Computed values

HSE06 hybrid DFT run on zincblende aluminum arsenide [F-43m], B_As center (remark: a further charge may be stable) finished: highest stable charge = 0.00 e, lowest stable charge = -2 e
HSE06 hybrid DFT run on α-alumina [R-3c], Ta_Al center finished: highest stable charge = 2 e, lowest stable charge = -2 e
r2SCAN with HSE06 band edges run on polar orthorhombic zirconia, Ti_Zr center (remark: the carriers may be the host's own; a charge may not be stable; this method missed its lab check) finished: highest stable charge = 2 e
HSE06 hybrid DFT run on 2H-tungsten diselenide, K_i center (remark: a lower state may be missing; this method missed its lab check) finished: highest stable charge = 1 e, lowest stable charge = 0.00 e
DD-RSH-CAM run on magnesium aluminate spinel, C_Al center (remark: a further charge may be stable; this method missed its lab check) finished: highest stable charge = 1 e, lowest stable charge = -1 e
HSE06 hybrid DFT run on 4H-silicon carbide, Au_C center, on the 2b site with 4 Si neighbours at a mean 1.88 Å (remark: a further charge may be stable) finished: highest stable charge = 3 e, lowest stable charge = -1 e
DD-RSH-CAM run on cubic indium oxide, Ni_In center, on the 8a site with 6 O neighbours at a mean 2.18 Å (remark: this method missed its lab check) finished: highest stable charge = 1 e, lowest stable charge = -1 e
r2SCAN with HSE06 band edges run on zinc-blende CdS [F-43m], interstitial Cr (remark: a lower state may be missing; a charge may not be stable; a further charge may be stable) finished: highest stable charge = 3 e
r2SCAN with HSE06 band edges run on zincblende gallium phosphide, Mg_Ga center (remark: this method missed its lab check) finished: highest stable charge = 0.00 e, lowest stable charge = -1 e
DD-RSH-CAM run on tetragonal GeSi3 [P-4m2], Ni_i center, an ordered alloy (remark: a lower state may be missing; this method missed its lab check) finished: highest stable charge = 1 e, lowest stable charge = 0.00 e
HSE06 hybrid DFT run on YAG (YAG), B_Y center (remark: a charge may not be stable) finished: highest stable charge = 3 e
r2SCAN with HSE06 band edges run on rutile SnO2 [P42/mnm], Rh on Sn's site (remark: a further charge may be stable) finished: highest stable charge = 1 e, lowest stable charge = -1 e